First-principles data

[LDA] trigonal HfSTe in P3m1, 2D sheet, 2L: electronic density of states near the Fermi level (within about 0.2 eV) = 0.221 states/eV per atom